Computed values

CH-covered Si-terminated C54-TiSi2(111), 1.36 nm² cell / RPBE//rev-vdW-DF2 (remark: not checked against measurements; the surface itself rearranges) / average formation energy per adsorbed species at 5.1 per square nanometre, relative to CH4 and H2 in the gas phase 1.56 eV / average formation energy per adsorbed species at 8.8 per square nanometre, relative to CH4 and H2 in the gas phase 1.72 eV / average formation energy per adsorbed species at 11.0 per square nanometre, relative to CH4 and H2 in the gas phase 1.81 eV / average formation energy per adsorbed species at 11.7 per square nanometre, relative to CH4 and H2 in the gas phase 1.96 eV
an adlayer of NiCp on Si-terminated NiSi2(111), 1.54 nm² cell / optB88-vdW//rev-vdW-DF2 (remark: not checked against measurements; the surface itself rearranges; at best metastable in rev-vdW-DF2) / mean energy of formation per adsorbate from Ni(s), CH4(g) and H2(g) at 5.2 per nm² 5.74 eV